Simulation summary

hcp Ru (30-31)[1-210] symmetric tilt boundary; PBEsol + Landauer transport (remark: the same calculation in r2SCAN missed its lab check; a lower structure may exist); specific resistance: 0.704 fΩ m²; mean electron reflection probability: 50.6 %; Landauer conductance per area: 0.7178 ×10¹⁵ S/m²
gas-phase dissociative ionization e⁻ + MoCp(NO) → Mo(NO) + Cp⁺ + 2 e⁻; ωB97M-V//ωB97X-D3(BJ) (remark: not checked against measurements; a ground state's spin is unsure; spin-contaminated); thermochemical threshold energy at 0 K: 11.95 eV
diamond (111) slab with every top-layer C capped by a single H, band of the antisymmetric Mo-O stretch of O bonded to Mo (one mode per cell) at the reacting site after the step C-H* + MoO2Cl2 → C-MoO2Cl* + HCl, lateral cell size 0.9 nm²; r²SCAN+rVV10 (remark: not checked against measurements; the product may have lower forms); infrared intensity (per cell, field normal to the surface): 0.0 km/mol
titanium-doped ZrO$_2$, monoclinic P21/c polymorph, 37.5% cation-site doping, stress-free, Zr$_{20}$Ti$_{12}$O$_{64}$ SQS supercell, one configuration; HSE06 (remark: not checked against measurements); shortest edge of the pseudocubic cell: 5.037 Å; middle edge of the pseudocubic cell: 5.054 Å; longest edge of the pseudocubic cell: 5.285 Å
B20 AuBe, cell and coordinates from the r²SCAN meta-GGA; HSE06 + Boltzmann transport with a constant relaxation time (remark: the same calculation in r2SCAN missed its lab check on Hall coefficients for a constant mean free path; the mean Hall coefficient's sign depends on the scattering that is assumed); ordinary weak-field Hall coefficient at 295 K (negative if electron-like): -0.212 ×10⁻¹⁰ m³/C
CF2 adsorbed on Si(100)-(2×1), with one NH2 and one H on each dimer, and every NH2 on the same side of the row, coverage 0.85 per nm², reacted: CHF2 (with H from the surface, on N); ωB97M-V//r²SCAN+rVV10 (remark: not checked against measurements; other products may be lower); reactive adsorption energy from the gas (negative if exothermic): -2.73 eV
clean Cu(111) surface, methoxo(methyl)bis(methylcyclopentadienyl)hafnium adsorbed on a full inhibitor layer of 3-hexyne (bound by hexyne → C6H9* + ½ H2; 2.7 per nm²), 1.48 nm² supercell, gas pressure 10 Pa; transition-state theory on r²SCAN+rVV10 (remark: not checked against measurements; with estimated vibrations); log10 of the equilibrium fractional coverage by the intact molecule, ignoring reactions (250 °C): -8.8
a-SiO$_2$ (4.1 OH/nm²), reaction O-[C5H13O2Si]* + HfI4 → O-HfI3* + [C5H13O2Si]I at a full inhibitor layer of trimethoxy(propyl)silane (bound by Si(nPr)(OMe)3 + H* → SiC5H13O2* + CH4O; 2.8 per nm²), lateral cell area: 1.45 nm²; HSE06-D3(BJ)//r²SCAN+rVV10 (remark: not checked against measurements; one patch of a glass that a learned potential made; the separated products may be too high; the slab has a lower form); reaction energy (from the separated reactants to the separated products): -0.41 eV
H interstitial in amorphous In-Ga-Zn-O (In:Ga:Zn = 3:1:2), 24 sampled electron trap sites, E$_F$ at the CBM; HSE06 (relaxed in HSE06) (remark: a learned potential made the glass); share of sites whose stable charge is +1: 100 %
hydroxylated monoclinic ZrO2(-111), with 4.5 bridging OH per nm², reaction O-H* + Hf(NMe2)4 → O-Hf(NMe2)3* + HNMe2 (Hf(NMe2)4 = tetrakis(dimethylamido)hafnium) at a full inhibitor layer of bis(dimethylamino)dimethylsilane (bound by SiMe2(NMe2)2 + H* → SiC4H12N* + C2H7N; 2.3 per nm²), 1.33 nm² cell, gas at 10 Pa; transition-state theory on rev-vdW-DF2//r²SCAN+rVV10 (remark: not checked against measurements; from a constrained structure, not a true saddle; the final products' energy is unknown; the reference layer relaxed to a lower form; with estimated vibrations); log10 of the net rate per site in s⁻¹, ignoring competing reactions (150 °C): -70.2; log10 of the net rate per site in s⁻¹, ignoring competing reactions (250 °C): -58.4; log10 of the net rate per site in s⁻¹, ignoring competing reactions (350 °C): -50.3
reaction SiCl2OC(CH3)(CHC(CH3)(O))* → SiClOC(CH3)(CHC(CH3)(O))* + Cl* on Ni/Si-terminated NiSi(010) (axes b < a < c); rev-vdW-DF2; Si-Cl distance in the transition state (breaking bond): 2.74 Å; magnitude of the transition state's imaginary frequency (rigid slab): 66 cm-1; net Bader charge on the adsorbate in the transition state: -2.22 e; zero-point correction to the forward barrier: -0.05 eV
an adlayer of NH on Si-terminated C54-TiSi2(111), 1.36 nm² cell; rev-vdW-DF2 (remark: the surface itself rearranges; a forced packing, past saturation); work function (16.9 per nm²): 3.89 eV; mean Bader charge per adsorbate (16.9 per nm²): -1.41 e
amorphous multicomponent oxide with In, Ga and Zn cations in a mole ratio of 10:1:1, O atom (bonded to 2 In, 1 Ga and 1 Zn; 3.81 Å from the defect) at interstitial H (charge -1; as a hydroxyl; nearest metals Zn at 2.5 Å, In at 2.6 Å, In at 2.7 Å, In at 3.4 Å and In at 3.6 Å); HSE06 on r²SCAN geometries (remark: such values missed their lab check; a learned potential made the glass; it may ionize in a larger cell; metals trap two of the electrons, and in HSE06 such forms are almost never as stable as charge +1; includes a lasting rearrangement of the glass); quadrupole coupling C_Q of ¹⁷O: 2.73 MHz
gas-phase dissociation CuH(vtms)⁻ → Cu(vtms)⁻ (as loosely held pieces) + H, vtms: vinyltrimethylsilane; ωB97M-V//ωB97X-D3(BJ) (remark: not checked against measurements); dissociation energy at 0 K: 3.03 eV
the reaction Ru(chd)(CO)3* → Ru(chd)(CO)2* + CO* on Ru/Si-terminated CsCl-type RuSi(110), chd: 1,3-cyclohexadiene; rev-vdW-DF2 (remark: DFT didn't follow the whole path; the saddle is mainly another motion than the bond's breaking); Ru-C distance in the transition state (breaking bond): 1.93 Å; magnitude of the transition state's imaginary frequency (rigid slab): 38 cm-1; net Bader charge on the adsorbate in the transition state: 0.02 e; zero-point correction to the forward barrier: 0.05 eV
reaction Rh(EtCp)* → Rh* + (EtCp)* on Rh(111); rev-vdW-DF2 (remark: DFT didn't follow the whole path); Rh-C distance in the transition state (breaking bond): 2.15 Å; magnitude of the transition state's imaginary frequency (rigid slab): 109 cm-1; net Bader charge on the adsorbate in the transition state: -0.09 e; zero-point correction to the forward barrier: -0.11 eV
cubic NiAl (Pm-3m), bound F–vacancy pair, with the vacancy on the Ni site,, F neighboring 2 Al, incl. Ni vacancy formation, μ_F from HF with H$_2$ as product, μ_Ni from pure Ni; r²SCAN (remark: not checked against measurements); solution energy (without zero-point energy): 2.05 eV; solution energy (with zero-point energy): 1.98 eV
gas-phase DEA reaction GeF$_2$Cl + e⁻ → GeF$_2$ + Cl⁻; CCSD(T)//ωB97X-D3(BJ) (remark: not checked against measurements); thermochemical threshold energy at 0 K: -1.96 eV
non-crystalline InGaZnO$_4$, O atom (bonded to 2 In and 2 Zn; 3.48 Å from the defect) at interstitial H (charge +1; as a hydroxyl; nearest metals Zn at 2.3 Å, In at 2.5 Å, In at 2.6 Å, Ga at 2.8 Å and Zn at 3.0 Å); r²SCAN (remark: such values missed their lab check; a learned potential made the glass); quadrupole coupling C_Q of ¹⁷O: -3.50 MHz; field-gradient asymmetry η: 0.24
an adlayer of NH on Co/Si-terminated CoSi(100), 1.17 nm² cell; r²SCAN+rVV10//rev-vdW-DF2 (remark: not checked against measurements; the surface itself rearranges; the slab's lower magnetic state isn't used); mean formation energy per adsorbate (17.9 per nm², against NH3(g) and H2(g)): 0.49 eV; mean formation energy per adsorbate (20.5 per nm², against NH3(g) and H2(g)): 0.63 eV
CH$_4$ on Mo(321) with 5.4 preadsorbed C atoms per nm², simulation cell of 1.11 nm² in the surface plane; rev-vdW-DF2 (remark: the surface itself rearranges; the layer rearranges into a lower form than its reference; the layer has a lower arrangement that the search missed); net Bader charge on the adsorbate: -0.03 e; work function change on adsorption: -0.44 eV; highest harmonic wavenumber of the adsorbate: 3076 cm-1
polar orthorhombic (Pca21) ZrO$_2$ with Bi on 18.8% of the cation sites and compensating vacancies on 4.69% of the O sites, σ = 0, Zr$_{26}$Bi$_6$O$_{61}$ SQS (one configuration), lowest path found for P reversal of 32 f.u., no constraint on the path; r²SCAN (remark: not checked against measurements; a more distorted form of the stress-free polar phase is lower); switching barrier: 68.7 meV per formula unit
CH$_3$CHCHC on Al-terminated Al$_3$Ti(110); rev-vdW-DF2 (remark: this method missed its lab check); formation energy (against CH4(g) and H2(g)): 3.85 eV
gas-phase reaction Al(CH2Ph)Cl2 → AlCl2 + CH2Ph; ωB97M-V//PBE0-D3(BJ) (remark: not checked against measurements); bond dissociation enthalpy at 298 K: 300.6 kJ/mol; Gibbs energy of reaction at 298 K and 1 bar: 249 kJ/mol; Gibbs energy of reaction at 500 K and 1 bar: 210 kJ/mol; Gibbs energy of reaction at 700 K and 1 bar: 172 kJ/mol
gaseous Al(NEtMe)3⁻, doublet, anion of: tris(ethylmethylamido)aluminium; ωB97X-D3(BJ) (remark: the ion is at best metastable); Al-N distance (center to ligand): 1.853 Å; smallest N-Al-N angle: 106 degrees; largest N-Al-N angle: 111 degrees
gaseous (di-sec-butylamino)silane (SiH3(NsBu2)), C atom (bonded to 3 H and C; C-C 1.53 Å; one of 2 alike), isolated molecule; PBEsol ΔSCF on r²SCAN+rVV10 geometries; core-level C 1s binding energy (from the vacuum level, calibrated to one measured line): 290.14 eV; core-level C 1s binding-energy shift (relative to C bonded to 4 H in gaseous CH4): -0.70 eV
hydroxylated monoclinic HfO2(-111), with 2.3 terminal OH and 2.3 bridging OH per nm², F atom (in ClF, which has no bond to the surface; bonded to Cl; accepting an H bond from O) of reacted ClF3 (split into ClF2 (on Hf) and F (on Hf)), coverage 0.76 per nm²; r²SCAN ΔSCF on r²SCAN+rVV10 geometries (remark: not checked against measurements; other products may be lower); initial-state part of the F 1s shift (relative to F bonded to Cl in gaseous ClF3, the mean over its unlike such atoms): -1.21 eV
C$_2$H$_4$(a) → CH$_2$CH(a) + H(a) on the Si-terminated (111) face of CoSi$_2$; harmonic transition-state theory on rev-vdW-DF2 (remark: this method missed its lab check on barriers); log10 of the forward rate constant in s⁻¹ (200 °C): 4.5; log10 of the forward rate constant in s⁻¹ (300 °C): 5.9; log10 of the forward rate constant in s⁻¹ (400 °C): 7.0; log10 of the backward rate constant in s⁻¹ (300 °C, per site at unit coverages): 3.4; log10 of the reaction probability per collision from the gas (300 °C): -4.7
the gas-phase dissociative electron attachment e⁻ + SnH2(NH2)2 → SnH2(NH2)⁻ + NH2; CCSD(T)//ωB97X-D3(BJ) (remark: not checked against measurements); thermochemical threshold energy at 0 K: 1.36 eV
the reactant complex of the gas-phase protolysis TiBr4 + N2H4 → Ti(NH2NH)Br3 + HBr, singlet; PBE0-D3(BJ)//ωB97X-D3(BJ) (remark: not checked against measurements); enthalpy at 298 K relative to the separated reactants: -80.2 kJ/mol
amorphous In-Ga-Zn oxide (In:Ga:Zn = 1:1:2), O atom (bonded to 2 Ga and 1 Zn; 2.99 Å from the defect) at an O vacancy holding one H (charge +1; as H on metal; the missing O was bonded to 2 Ga and 1 Zn; nearest metals Ga at 1.8 Å, Ga at 2.1 Å, Ga at 3.2 Å, Zn at 3.4 Å and Zn at 3.4 Å); r²SCAN (remark: not checked against measurements; a learned potential made the glass; includes a lasting rearrangement of the glass; without the cell's charged background, about 0.2 eV higher per unit of positive charge; with the core hole its sign may differ); initial-state O 1s binding-energy shift (relative to its element's mean in the defect-free film): 0.69 eV; initial-state O 1s binding-energy shift (relative to the same atom without the defect): 0.18 eV
the gas-phase ion-pair formation e⁻ + MoCl4(NCMe)2 → MoCl3(NCMe)2⁺ + Cl⁻ + e⁻, NCMe: acetonitrile; ωB97M-V//ωB97X-D3(BJ) (remark: not checked against measurements); thermochemical threshold energy at 0 K: 5.31 eV